Computed values

r2SCAN+rVV10 gives a surface Ti atom (bonded to 5 O and H; 0.8 Å below the adsorbate-free surface's top heavy atom) beside intact adsorbed SiHMe3 on clean anatase TiO2(101) surface (coverage 0.86 per nm²) a length of the shortest titanium–oxygen bond of 1.81 Å, a length of the longest titanium–oxygen bond of 2.04 Å and a d(Ti–H) of 2.08 Å.